DFT results

PBEsol run on Au at the Σ5 (310)[001] symmetric tilt grain boundary in bcc Mo, one solute atom per 0.78 nm² (remark: the same calculation in r2SCAN missed its lab check) finished: solute segregation energy to the lowest-energy site from a substitutional site in bulk Mo (negative if bound) = -0.87 eV